First-principles data

## rhombohedral KYS2 (0001) with an orthorhombic Ba2ZnSb2 (110) overlayer
r2SCAN+rVV10 with HSE06 band edges results
hole barrier from Ba2ZnSb2 into KYS2: 2.18 eV
electron barrier from KYS2 into Ba2ZnSb2: -0.46 eV

## F-43m InAs(110) on I-42d AgAlTe2(110), fit 2
r2SCAN+rVV10 with dielectric-dependent hybrid r2SCAN band edges results
remark: this method missed its lab check
hole barrier from InAs into AgAlTe2: 0.40 eV
electron barrier from AgAlTe2 into InAs: -1.60 eV

## hexagonal tungsten diselenide (0001) with a trigonal lanthanum oxide (0001) overlayer
r2SCAN+rVV10 with HSE06 band edges results
hole barrier from La2O3 into WSe2: -1.57 eV
electron barrier from WSe2 into La2O3: 2.29 eV

## chalcopyrite copper indium telluride (110) with a cubic copper(I) iodide (110) overlayer
r2SCAN+rVV10 results
remark: not checked against measurements
hole barrier from CuI into CuInTe2: -0.10 eV
electron barrier from CuInTe2 into CuI: 1.15 eV